First-principles data

In₂GaP₃ in P3m1, Mg dopant on an In site (Mg_{In}) (site 2 of 2), 1 in 8 by PBE+D3 → energy of substitution 0.04 eV
Ge₂SiN₄ in Pm, Sb dopant on a Ge site (Sb_{Ge}) (site 2 of 4), 1 in 8 by PET-OMat-S (machine-learned potential) → energy of substitution 3.40 eV
TaNb₂N₃ in Cm, C dopant on a N site (C_{N}) (next to 3 Nb and 3 Ta), 1 in 18 by vdW-DF-C09 (remark: doubtful: it includes the strain energy of another functional's geometry) → energy of substitution 2.32 eV
orthorhombic Sb2Se3 in Pnma, As substituting for Se (3-fold site), 1 in 24 by r2SCAN (remark: doubtful: it includes the strain energy of another functional's geometry) → energy of substitution 1.37 eV